First-principles data

When the etch step *Zr + *OH + HI(g) → *Zr-I + H2O(g) (HI turning OH into H2O) on hydroxylated m-ZrO2(-111) (2.3 terminal OH, 2.3 bridging OH, 2.3 H2O per nm²) (1.33 nm² slab model) is calculated with r2SCAN+rVV10, the d(Zr–I) of the new bond in the product is 3.07 Å.
We ran HSE06 on the point defect H_i in 2H-tungsten(IV) sulfide (overall spin moment 1 μB when the defect charge is 0, 0 μB when it is -1) (remark: such barriers missed their lab check, and real ones can be far lower) and found that its classical electron capture barrier at charge 0 from the configuration coordinate diagram is 0.09 eV, its Marcus electron-capture barrier, q = 0 is 0.11 eV and its Marcus barrier for hole capture in charge state -1 is 2.20 eV.
When interstitial Mg in zinc-blende InAs [F-43m] (charge +2) is calculated with PBEsol, the d(Mg–As) for the 4 closest As atoms is 2.66 Å and the d(Mg–In) for the 6 closest In atoms is 3.19 Å.
We ran DD-RSH-CAM on the point defect N_O in zircon (ZrSiO4) (remark: this method missed its lab check) and found that its transition level (+4/0) above E_v is 2.64 eV, its transition level (+4/0) below E_c is 5.35 eV, its acceptor level (0/-1) above E_v is 3.63 eV and its acceptor level (0/-1) below E_c is 4.37 eV.
When the polar dissociation of an isolated WCl4Br molecule to WCl4⁺ and Br⁻ by electron impact is calculated with CCSD(T)//ωB97X-D3(BJ) (remark: not checked against measurements; some of this molecule's thresholds have a large triples correction), the thermochemical threshold E_th(0 K) is 6.98 eV.
When a C atom (in C5H7O2, which has no bond to the surface; bonded to H and 2 C) of reacted acetylacetone (enol) (split into C5H7O2 (with no bond to the surface) and H (on O)) on hydroxylated (111) surface of MgO with a bridging OH coverage of 13.1 nm⁻² (surface coverage 1.09 nm⁻²) is calculated with r2SCAN+rVV10 (remark: other products may be lower), the d_C-H is 1.08 Å, the d_C-C is 1.41 Å and the perpendicular height above the outermost heavy atom of the adsorbate-free substrate is 3.4 Å.
When C diffusion along the coincidence interface of Ir(111) with N-terminated WC-type TaN(0001) (matched at 16:13 surface cells, rotated by 13.9°, TaN strained by 2.7% and 2.7%) is calculated with r2SCAN (remark: this method missed its lab check; an idealized interface), the relative energy of substitutional C, referenced to the most stable C state there is 0.00 eV and the energy penalty for interstitial occupancy by C relative to its most stable state there is 0.56 eV.
When Ca on Hf's site next to Ta on Hf's site in monoclinic HfO2 [P21/c] (charge 0, spin 1/2, about C1 symmetry, nucleus: Ca with 7 O at 2.25 to 2.37 Å, part of the defect, 2.35 Å from the atom with the most spin) is calculated with DD-PBE0 on HSE06 geometries (remark: this charge is never the stable one; the isotropic part lacks core polarization), the ⁴³Ca Fermi-contact hyperfine constant is -9.71 MHz and the anisotropic ⁴³Ca hyperfine constant b (A∥ = a + 2b) is -2.48 MHz.
We ran HSE06 on r2SCAN geometries on an O atom (bonded to 3 In and 1 Zn; 3.63 Å from the defect) at interstitial H (charge +1; as a hydroxyl; nearest metals Zn at 2.5 Å, In at 2.7 Å, Zn at 2.7 Å, In at 2.8 Å and In at 3.5 Å) in amorphous In-Ga-Zn oxide (In:Ga:Zn = 2:1:2) (remark: such values missed their lab check; a learned potential made the glass; includes a lasting rearrangement of the glass) and found that its oxygen-17 quadrupolar coupling C_Q is 2.78 MHz.
We ran rev-vdW-DF2 on the reaction CH2C* → CHC* + H* on Rh(100) and found that its length of the breaking C-H bond in the transition state is 1.50 Å, its transition-state imaginary-mode wavenumber with immobile slab atoms, sign dropped is 829 cm⁻¹, its Bader charge on the adsorbate in the transition state (net) is -0.43 e and its E_ZPE(TS) − E_ZPE(IS) is -0.15 eV.
We ran HSE06 on the Be_Ga-Sn_Ga associate in beta-gallia [C2/m, no. 12] (most stable geometry for each charge state) (remark: not checked against measurements) and found that its donor level (+1/0) above E_v is 0.83 eV, its pressure coefficient of the (+1/0) charge transition level with respect to the valence band edge is -6 meV/GPa and its rate of change with pressure of E_C − E_T for the (+1/0) level is 52 meV/GPa.
When a free-standing [100] nanowire (d = 1.15 nm) of platinum dialuminide [Fm-3m, no. 225] (36-atom Al24Pt12 repeat unit) is calculated with r2SCAN (remark: partly reconstructed from the ideal cut), the average bond length change upon relaxation from the ideal cut is -1.4 % and the largest center-to-center distance between atoms across the nanowire is 11.4 Å.
We ran r2SCAN on the point defect Cr_Al in rhombohedral perovskite lanthanum aluminum oxide (overall spin moment 2 μB when the defect charge is +1, 3 μB when it is 0) (remark: this method missed its lab check) and found that its donor level (+1/0) above E_v is 1.07 eV and its donor level (+1/0) below E_c is 3.32 eV.
When an Al atom (bonded to 3 Cl, and to 2 N and Ga of the surface) of intact adsorbed AlCl3 on bare GaN(10-10) (coverage 1.01 per nm²) is calculated with HSE06 ΔSCF on r2SCAN+rVV10 geometries (remark: not checked against measurements; at best metastable, as a reacted form is lower), the ΔBE(Al 2p3/2) vs. gas-phase AlCl3 (reference Al bonded to 3 Cl) is -2.62 eV.
When a Ga atom (bonded to 4 O; to 5 O without the defect; 3.19 Å from the defect) at interstitial H (charge -1; as a hydroxyl; nearest metals In at 2.4 Å, In at 2.5 Å, In at 2.7 Å, In at 2.9 Å and Ga at 3.2 Å) in a-In–Ga–Zn–O with cation ratio In:Ga:Zn = 10:1:1 is calculated with r2SCAN (remark: not checked against measurements; a learned potential made the glass; it may ionize in a larger cell; metals trap two of the electrons, and in HSE06 such forms are almost never as stable as charge +1; includes a lasting rearrangement of the glass; without the cell's charged background, about 0.2 eV higher per unit of positive charge; with the core hole its sign may differ), the ΔE_B(Ga 1s, initial state) with respect to the pristine-film Ga average is 0.02 eV and the initial-state ΔBE(Ga 1s) vs. the same atom without the defect is -0.02 eV.
When a free-standing [10-10] nanowire (d = 0.48 nm) of rhenium [P63/mmc, no. 194] (6 atoms per period) is calculated with RPBE on rescaled r2SCAN geometries (remark: not checked against measurements), the energy per atom relative to the bulk crystal at 0 K is 2.372 eV per atom and the excess energy normalized by the nominal surface area at 0 K is 3.08 J/m2.
When antipolar orthorhombic (Pbca) ZrO2 with La on 6.25% of the cation sites and compensating vacancies on 1.56% of the O sites (clamped to the polar phase's (001) plane at +1% biaxial strain, in its own lowest orientation, one quasi-random Zr30La2O63 cell) is calculated with PBEsol (remark: not checked against measurements), the film energy relative to the polar orthorhombic phase (Pca2_1) film is -7.3 meV per formula unit.
We ran r2SCAN on an O atom (bonded to 2 Ga and 1 Zn; 3.59 Å from the defect) at interstitial H (charge -1; as H on metal; nearest metals Ga at 1.7 Å, Zn at 1.9 Å, Zn at 2.6 Å, Ga at 3.1 Å and Ga at 3.3 Å) in a-In–Ga–Zn–O with cation ratio In:Ga:Zn = 1:4:1 (remark: such values missed their lab check; a learned potential made the glass; usually not the lowest form at this charge) and found that its oxygen-17 quadrupolar coupling C_Q is 4.74 MHz and its electric field gradient asymmetry parameter is 0.65.
When the point defect Sb_Ni in Ni2Al3 [P-3m1, no. 164] is calculated with r2SCAN (remark: not checked against measurements; may not be converged with the cell's size), the defect formation energy of dissolved Sb, chemical potentials fixed by bulk Sb and bulk Ni is 3.54 eV.
We ran r2SCAN molecular dynamics on one impact of a neutral 15 eV Ar atom on clean β-Si3N4 (0001) surface after reconstruction (normal incidence, impact parameters 1.78 Å to N (0.8 Å deep) and 0.46 Å to Si (1.9 Å deep), slab at 0 K, depth measured from the topmost host atom, positive inward) (remark: one trajectory, not a mean) and found that its kinetic energy (KE) of the substrate atoms at a simulation time of 59.9 fs is 2.91 eV, its kinetic energy (KE) of the substrate atoms at a simulation time of 76.7 fs is 3.09 eV, its kinetic energy (KE) of the substrate atoms at a simulation time of 93.6 fs is 3.90 eV, its kinetic energy (KE) of the substrate atoms at a simulation time of 107.6 fs is 5.06 eV, its kinetic energy (KE) of the substrate atoms at a simulation time of 121.6 fs is 4.75 eV and its kinetic energy (KE) of the substrate atoms at a simulation time of 135.7 fs is 3.90 eV.
We ran r2SCAN with a full core hole on an O atom (neighbours Ga at 1.82 Å (which has 4 O), Zn at 1.91 Å (4 O), Zn at 1.97 Å (4 O)) in a-In–Ga–Zn–O with cation ratio In:Ga:Zn = 1:3:6 (pristine structure from quench run 6, 1 eV line broadening, absolute energy scale set by the measured peak of ZnO) (remark: such values missed their lab check; a learned potential made the glass) and found that its O K-edge absorption onset at a cross section of 0.25 Mb is 532.30 eV, its O K-edge absorption centroid position in the 528–548 eV window is 538.61 eV, its position of the 1st of 2 absorption peaks at the O K edge is 535.7 eV and its absorption peak position E_peak at the O K edge (peak 2 of 2) is 543.2 eV.
We ran HSE06-D3//r2SCAN+rVV10 on SiHCl3 on the OH/H-terminated Si0.5Ge0.5(100) surface (OH on each dimer's Si, H on its Ge, on alternate sides of the row) (coverage 0.82 per nm², reacted: split into SiOHCl3 (with OH from the surface, unbound) and H (on Si), 1 Si-H bond opened) (remark: not checked against measurements; one random arrangement of the alloy; other products may be lower) and found that its adsorption energy with surface reaction, referenced to the gas-phase molecule (exothermic negative) is -1.10 eV.
We ran harmonic transition-state theory on optB88-vdW//rev-vdW-DF2 on the H-loss step CH3CH2CH2* → CH3CHCH2* + H* on the ScSi(010) slab (Sc/Si-terminated, bulk cell edges c < a < b) (remark: the same calculation in rev-vdW-DF2 missed its lab check on barriers) and found that its log10 of the forward rate coefficient in s⁻¹ at 200 °C is 6.6, its log10 of the forward rate coefficient in s⁻¹ at 300 °C is 7.8, its log10 of the forward rate coefficient in s⁻¹ at 400 °C is 8.7 and its log10(k_rev/s⁻¹) at 300 °C, per site at unit coverages is 9.7.
When the point defect Fe_i in c-boron monoarsenide (uncharged, 2 unpaired e⁻) is calculated with r2SCAN + T-matrix (remark: not checked against measurements; leaves out scattering by the defect's spin or reorientation), the lowest resonance frequency of phonon scattering from scattering phase shifts, sharp and broad resonances alike is 4.9 THz.